H-passivated Si(111) (initially one H per top-layer Si) with HCl added at a coverage of 3.5 nm⁻², recoil ejection of H from the surface, H atom 0.20 Å below the topmost atom, with 1 H-Si bond to the surface, 4.468 eV recoil along the outward surface normal, 1.15 nm² cell, 0 K, single trajectory by r2SCAN molecular dynamics => ΔE_pot at 1.88 fs 0.64 eV, ΔE_pot at 4.04 fs 1.88 eV, ΔE_pot at 6.77 fs 2.93 eV, ΔE_pot at 10.32 fs 3.44 eV, ΔE_pot at 16.21 fs 3.77 eV
amorphous HfO₂ with 6.7 OH per nm², then with OH replaced by Br at 1.7 per nm², recoil ejection of HfBr from the surface, single trajectory, recoil energy 16.45 eV, whole HfBr group kicked along the outward surface normal, 5 Hf–O bonds to the surface, group's Hf atom 2.58 Å below the topmost atom, 1.19 nm² cell, 0 K by r2SCAN molecular dynamics (remark: may be off, as the trajectory didn't conserve energy well; a learned potential made the glass) => ΔE_pot at 172.28 fs 11.69 eV, ΔE_pot at 223.28 fs 12.77 eV, ΔE_pot at 271.28 fs 11.96 eV, ΔE_pot at 323.1 fs 13.15 eV